Simulation summary

Q: What does DFT (r2SCAN) give for Mn5 Si16 V3 (P21/m)?
A: The energy of formation is -0.29 eV per atom.